DFT results

1. orthorhombic Na<sub>5</sub>AuO<sub>3</sub> (space group Cccm): HSE06 calculated least direct gap 1.83 eV
2. monoclinic ScNbCo<sub>2</sub>Sb<sub>2</sub> (space group Cm): PBE calculated least direct gap 1.04 eV